Computed values

| formula | symmetry | case | functional | remark | result |
|---|---|---|---|---|---|
| Ag2B2SeTe3 | C2 | -1.5% equibiaxial strain in (001) | MS2 | - | theoretical smallest direct gap 1.153 eV |
| SrGaBS4 | P4/nbm | - | GGA-PBEsol | doubtful | hole mass (harmonic mean over directions) 0.657 m_e |
| GePTe3 | R-3 | +1.5% biaxial strain in the (0001) plane | PET-OMAD-S+D3(BJ) (machine-learned potential) | - | volume 25.7 Å³/atom |
| CdZn4S2Te3 | R3m | - | HSE | - | lowest optical phonon at the zone centre (negative if imaginary) 29.39 cm⁻¹ |
| HfPtSSe3 | Pm | - | HSE12s | - | theoretical band gap 0.84 eV |
| YPt2Au3 | Imm2 | - | HISS | - | volume 18.5 Å³/atom |
| CuRh2Pt | I4/mmm | cell parameters taken from IrRh2Pt | LDA | - | density of states within about 0.2 eV of the Fermi level 1.150 states/eV per atom; mean Fermi velocity 2.597 10⁵ m/s |
| Zr3C2N | I4/mmm | - | r2SCAN+rVV10+SOC | - | formation energy -1.44 eV/atom |